Within r²SCAN on r²SCAN+rVV10 geometries, a C atom (in C4H10Al; bonded to 3 H and C; one of 2 alike) of the adsorbed product of the step AlEt3 → AlEt2* + Et* on bare (100) face of TiN (surface coverage 0.86 nm⁻²) (remark: the product may have lower forms; the hole is probably overscreened in this small cell) is found to have a final-state partial charge on C from Bader analysis, including the charge of the core hole of -1.11 e and an adsorbate's uptake of Bader electrons in response to core ionisation (overstates the charge transfer) of 0.67.
A C atom (in C4F5; bonded to 2 F and 2 C) of reacted octafluorocyclobutane (split into C4F5 (on N and Si) and 3 × F (on Si)) on bare β-Si3N4(0001) (coverage 0.67 per nm²) was studied in r²SCAN on r²SCAN+rVV10 geometries (remark: the surface is metastable, as it has a lower form; other products may be lower; less sure, as electrons probably drifted into a level that the hole pulls down), where its final-state partial charge on C from Bader analysis, including the charge of the core hole equals 0.09 e and its adsorbate's uptake of Bader electrons in response to core ionisation (overstates the charge transfer) equals 0.54.
Within r²SCAN on r²SCAN+rVV10 geometries, a C atom (in C12H31MoN4, which has no bond to the surface; bonded to N and 3 C; one of 2 alike) of reacted Mo(NtBu)2(NMe2)2 (turned into C12H31MoN4 (with H from the slab, with no bond to the surface)) on Ru(0001), with a full layer of H in fcc hollows (coverage 0.63 per nm²) (remark: other products may be lower; the hole is probably overscreened in this small cell; a charge-transfer final state, so the main line may lie higher) is found to have a final-state partial charge on C from Bader analysis, including the charge of the core hole of -0.67 e and an adsorbate's uptake of Bader electrons in response to core ionisation (overstates the charge transfer) of 0.51.
A surface C atom (bonded to 3 H, and to C of the adsorbate; 1.0 Å above the adsorbate-free surface's top heavy atom) beside reacted EtCOOH (turned into C4H9O2 (with CH3 from the slab, on Si)) on a-SiO2 carrying 2.1 trimethylsilyloxy groups and 2.1 OH per square nanometre (surface coverage 0.69 nm⁻²) was studied in r²SCAN on r²SCAN+rVV10 geometries (remark: one small patch, and a learned potential made the glass; the surface is metastable, as it has a lower form; other products may be lower), where its Q_Bader of C (ground state) equals 0.02 e and its final-state partial charge on C from Bader analysis, including the charge of the core hole equals -1.14 e.
Within r²SCAN on r²SCAN+rVV10 geometries, a C atom (in C2H6Al; bonded to 3 H and Al; one of 2 alike) of the adsorbed product of the step O-H* + AlMe3 → O-AlMe2* + CH4 on hydroxylated wurtzite ZnO(10-10) with 3.0 terminal OH, 3.0 bridging OH and 3.0 H2O per nm² (surface coverage 0.75 nm⁻²) (remark: the product may have lower forms) is found to have a Q_Bader of C (ground state) of -0.64 e, a final-state partial charge on C from Bader analysis, including the charge of the core hole of -1.33 e, an adsorbate's uptake of Bader electrons in response to core ionisation (overstates the charge transfer) of 0.09 and an initial-state ΔBE(C 1s) range across like atoms (max − min) of 0.05 eV.
Within r²SCAN on r²SCAN+rVV10 geometries, a C atom (bonded to 3 H and C) of intact adsorbed EtSH on chlorinated rutile TiO2(110), with 2.6 terminal Cl and 2.6 bridging Cl per nm² (surface coverage 0.87 nm⁻²) is found to have a Q_Bader of C (ground state) of 0.06 e, a final-state partial charge on C from Bader analysis, including the charge of the core hole of -1.10 e and an adsorbate's uptake of Bader electrons in response to core ionisation (overstates the charge transfer) of 0.14.
C on O's site next to Sr on Zr's site in monoclinic ZrO2 (space group P21/c) (charge +2, on the O site with 3 Zr at 2.05 to 2.16 Å, atom: C with 2 O at 1.31 to 1.32 Å and 2 Zr at 2.36 to 2.64 Å, part of the defect) was studied in r²SCAN, where its QTAIM atomic charge of C in the ground state equals 1.17 e.
A C atom (bonded to 3 H and N; one of 4 alike) of intact adsorbed Mo(NtBu)2(NMe2)2 on hydroxylated monoclinic HfO2(-111) surface (2.3 terminal OH/nm², 2.3 bridging OH/nm²) (surface coverage 0.57 nm⁻²) was studied in r²SCAN on r²SCAN+rVV10 geometries, where its Q_Bader of C (ground state) equals 0.33 e, its final-state partial charge on C from Bader analysis, including the charge of the core hole equals -0.78 e, its adsorbate's uptake of Bader electrons in response to core ionisation (overstates the charge transfer) equals 0.14 and its initial-state ΔBE(C 1s) range across like atoms (max − min) equals 0.08 eV.
A C atom (bonded to H and 2 C, and to Al of the surface; C-C 1.41 to 1.48 Å, C-surface Al 2.14 Å) of adsorbed Pt(MeCp)Me3 (with a ligand detached from its metal) on bare (10-10) face of AlN (surface coverage 1.08 nm⁻²) was studied in r²SCAN on r²SCAN+rVV10 geometries (remark: partly dissociated, with a bond stretched by over 18%), where its Q_Bader of C (ground state) equals -0.39 e, its final-state partial charge on C from Bader analysis, including the charge of the core hole equals -1.38 e and its adsorbate's uptake of Bader electrons in response to core ionisation (overstates the charge transfer) equals 0.19.
Within r²SCAN on r²SCAN+rVV10 geometries, a C atom (in CH3; bonded to 3 H, and to Si of the surface) of reacted AlMe3 (split into C2H6AlCl (with Cl from the slab, on Cl) and CH3 (on Si)) on Si0.5Ge0.5(100)-2×1 with 1 ML of Cl (one on every dimer atom) (surface coverage 0.82 nm⁻²) (remark: one random arrangement of the alloy; other products may be lower) is found to have a Q_Bader of C (ground state) of -0.73 e, a final-state partial charge on C from Bader analysis, including the charge of the core hole of -1.46 e and an adsorbate's uptake of Bader electrons in response to core ionisation (overstates the charge transfer) of 0.30.
Within r²SCAN on r²SCAN+rVV10 geometries, a C atom (in C3H8AlO2; bonded to 3 H and C; one of 2 alike) of the adsorbed product of the step O-AlMe(OiPr)* + H2O → O-Al(OH)(OiPr)* + CH4 (earlier: AlMe2(OiPr) monomer binds at O-H and loses Me as CH4) on hydroxylated (0001) surface of hexagonal La2O3 with 10.0 OH groups per nm² (surface coverage 0.83 nm⁻²) (remark: one of several forms of this termination; the surface is metastable, as it has a lower form; the product may have lower forms; a little less sure, as it converged slowly) is found to have a final-state partial charge on C from Bader analysis, including the charge of the core hole of -1.11 e and an adsorbate's uptake of Bader electrons in response to core ionisation (overstates the charge transfer) of 0.10.
Within r²SCAN on r²SCAN+rVV10 geometries, a C atom (bonded to 2 H, N and C; C-N 1.46 Å, C-C 1.53 Å; one of 2 alike) of intact adsorbed Hf(NEt2)4 on pristine molybdenum (110) substrate (surface coverage 0.65 nm⁻²) (remark: the hole is probably overscreened in this small cell; a charge-transfer final state, so the main line may lie higher) is found to have a final-state partial charge on C from Bader analysis, including the charge of the core hole of -0.71 e and an adsorbate's uptake of Bader electrons in response to core ionisation (overstates the charge transfer) of 0.63.